First-principles data

crystal & space group & system & method & integrated spin density summed over all C sites [electrons] & integrated spin density summed over all Si sites [electrons] & integrated spin density summed over all Ti sites [electrons] \\
\hline
4H-SiC & P63mc & interstitial Ti, 4H polytype, charge +1, spin 3/2, about C3v symmetry & hybrid DFT (HSE06) & 0.74 & 0.71 & 1.55 \\